Computed values

## BeCdZn2S4 (R3m), -3% biaxial strain in the (0001) plane
r2SCAN results
remark: without LO-TO splitting
ω_max(Γ): 609 cm^-1